Task: estimate the PBEsol result for Ge_In (site 2 of 3) in a sheet of In5GaS6 (sublattice concentration 1/15) (remark: doubtful).
Answer: substitution energy E_sub 1.51 eV

Q: What does PBEsol give for TlAs in F-43m, cubic (remark: doubtful: it includes the strain energy of another functional's geometry)?
A: The formation energy is 0.14 eV per atom.